First-principles data

DFT-r2SCAN predicts that ZnGaPS (R3m) has a largest squared coupling factor of the longitudinal thickness mode of 0.0 %, a highest longitudinal piezoelectric charge constant of 0.5 pC/N, a highest longitudinal piezoelectric stress constant of 0.06 C m⁻², a maximum effective transverse piezoelectric coefficient e$_{31}$,f of 0.04 C m⁻², a maximum piezoelectric voltage constant g$_{33}$ of 5.1 mV m/N and a (e$_{31}$,f²/ε)_max of 0.0 GPa.